A two-dimensional (2D) nanosheet of In₂PBr was studied in PBEsol, where its EA equals 5.3 eV.

Within PBEsol+D3(BJ), a two-dimensional (2D) nanosheet of BAs is found to have an EA of 4.2 eV.

A two-dimensional (2D) nanosheet of GeBi₂S₂Te₂ (uniaxially strained in-plane by +0.8%, normal to a shortest lattice vector) was studied in WC (remark: doubtful), where its EA equals 4.7 eV.

A two-dimensional (2D) nanosheet of HfSn₂Se₆ was studied in PW91, where its EA equals 5.5 eV.

Within PBEsol, a two-dimensional (2D) nanosheet of WTe₂ is found to have an EA of 3.5 eV.

Within PBE0@PBE, a two-dimensional (2D) nanosheet of WO₂ is found to have an EA of 4.2 eV.

Within optB88-vdW, a two-dimensional (2D) nanosheet of CdSb₂SnS₆ is found to have an EA of 5.2 eV.

Within PBEsol, a two-dimensional (2D) nanosheet of CdNi₂Br₆ (uniaxially strained in-plane by +1%, normal to a shortest lattice vector) is found to have an EA of 5.2 eV.